Computed values

At the r2SCAN+rVV10//rev-vdW-DF2 level, the reaction Ru(Me-amd)2(CO)2(g) + 5 CH3CH(CH3)OH(g) → Ru(s) + 5 CH3C(CH3)O(g) + 2 CH2CO(g) + 2 N2(g) + 6 CH4(g) (Me-amd: N,N'-dimethylacetamidinate) (remark: this method missed its lab check, putting depositions too far uphill) shows an electronic energy of reaction of 1.92 eV, a reaction Gibbs energy at 200 °C with all gaseous species at partial pressures of 1 bar of -5.62 eV, a reaction Gibbs energy at 300 °C with all gaseous species at partial pressures of 1 bar of -6.98 eV and a reaction Gibbs energy at 400 °C with all gaseous species at partial pressures of 1 bar of -8.32 eV.

At the hybrid DFT (HSE06) level, a boron interstitial in diamond cubic Si (remark: a lower state may be missing; the guest may have taken a host atom's site; a further charge may be stable; this method missed its lab check) shows a most positive stable charge of 1 e.

According to BEEF-vdW on rescaled rev-vdW-DF2 geometries, Ge in place of one Si atom 4.5 Å below the Si-terminated hexagonal MoSi2(10-11) surface (remark: the same calculation in rev-vdW-DF2 missed its lab check on pure metals) has an E_f(Ge_Si) with respect to solid Ge and Si of 0.75 eV.

According to transition-state theory on PBEsol with r2SCAN+rVV10's prefactor, a single ruthenium adatom on Cu(100) whose surface layer is a quarter Ga (remark: not checked against measurements; the added element's arrangement is assumed; the prefactor is assumed, and may be tenfold off) has a kex per path, adatom ↔ surface atom (T = 25 °C) of 94000 s⁻¹, a kex per path, adatom ↔ surface atom (T = 100 °C) of 3.1e+06 s⁻¹, a kex per path, adatom ↔ surface atom (T = 250 °C) of 1.7e+08 s⁻¹ and a kex per path, adatom ↔ surface atom (T = 400 °C) of 1.6e+09 s⁻¹.

At the ωB97M-V//r2SCAN+rVV10 level, the reaction Mg(hfac)2* + 2 H* (on O) → Mg vacancy holding 2 H + Mg(hfac)2(g) at a top Mg atom (originally bonded to 5 O) on pristine MgO(100) surface (1.41 nm² cell) (remark: not checked against measurements; a state may be metastable; crowded by its periodic images) shows an energy required for desorption of the etch product of 3.13 eV.

According to r2SCAN + SOC, YMgCu4 (F-43m) (remark: not checked against measurements) has an AFS (sum of spin-up and spin-down) of 23.2 Å⁻², a mean Fermi velocity vF of 5.87 ×10⁵ m/s and a N(EF) of 0.395 states/(eV atom).

At the r2SCAN ΔSCF on HSE06 geometries level, an O atom (bonded to 1 Zn at 1.96 Å and 2 Hf at 2.05 to 2.24 Å; 0.1 Å into the amorphous InGaZn4O7 from the interface) in a stack of amorphous InGaZn₄O₇ with an amorphous HfO₂ overlayer (remark: atoms' shifts narrowly missed their lab check; one small model of the interface) shows a ΔBE(O 1s) vs. the amorphous InGaZn₄O₇ interior mean of -0.73 eV.

According to ωB97M-V//r2SCAN+rVV10, the etch reaction LaF3(s) + Hdmae(g) → LaF2(dmae)(g) + HF(g) (dmae = 2-dimethylaminoethoxide) of LaF₃ bulk (P-3c1) (remark: only r2SCAN+rVV10 has a lab check's verdict) has a total reaction energy per atom removed of 4.74 eV.

At the DFT (r2SCAN) level, a Ga atom (bonded to 5 O; 3.44 Å from the defect) at an O vacancy (charge 0; the missing O was bonded to 1 In and 2 Ga; nearest metals Ga at 1.7 Å, In at 1.9 Å, Ga at 2.4 Å, In at 3.3 Å and Ga at 3.4 Å) in InGaZnO₄ quenched into the amorphous state at 3 K ps⁻¹ (remark: such values missed their lab check; a learned potential made the glass) shows a C_Q(⁷¹Ga) of -9.5 MHz and a quadrupolar asymmetry of 0.77.

At the DFT (r2SCAN) level, an O atom (bonded to 3 In; 2.41 Å from the defect) at an O vacancy (charge +2; the missing O was bonded to 4 In; nearest metals In at 2.1 Å, In at 2.2 Å, In at 2.3 Å, In at 2.7 Å and In at 3.5 Å) in amorphous In₂O₃ (remark: not checked against measurements; a learned potential made the glass; the structure isn't a minimum in HSE06; includes a lasting rearrangement of the glass; without the cell's charged background, about 0.2 eV higher per unit of positive charge; with the core hole its sign may differ) shows an O 1s binding energy shift without final-state effects, relative to the O average in the defect-free film of -0.33 eV and an O 1s binding energy shift in the initial-state approximation, relative to the same atom without the defect of 0.60 eV.

According to B2GP-PLYP-D3(BJ)//ωB97X-D3(BJ), the gas-phase dissociative electron attachment e⁻ + LaH(NHMe)2 → LaH(NHMe) + NHMe⁻ (remark: not checked against measurements) has a thermodynamic threshold (T = 0 K) of 3.40 eV.

At the ωB97M(2) with measured sublimation enthalpies and rev-vdW-DF2's formation energy of the solid level, the reaction 6 Pt(CH3)2(cod)(g) + 5 SiHCl3(g) → Pt6Si5(s) + 6 CH2CHCCH(g) + 12 C2H2(g) + 7 H2(g) + 12 CH3(g) + 15 HCl(g) (cod: 1,5-cyclooctadiene) (remark: the same calculation in ωB97M-V missed its lab check) shows a reaction enthalpy at 298 K of 62.96 eV.